formula & case & method & remark & C_Q(⁷¹Ga) [MHz] & asymmetry parameter of the nuclear quadrupole interaction \\
\hline
InGaZnO$_4$ in the amorphous state & Ga atom (with a share of the trapped electrons; neighbours O at 1.83, 1.89 and 1.91 Å; nearest metal In at 2.66 Å; 1.68 Å from the defect) at an O vacancy (charge 0; the missing O was bonded to 1 In, 1 Ga and 1 Zn; nearest metals In at 1.6 Å, Ga at 1.7 Å, Zn at 2.2 Å, Zn at 3.0 Å and Ga at 3.6 Å) & LAK on r2SCAN geometries & such values missed their lab check; a learned potential made the glass & -12.5 & 0.74 \\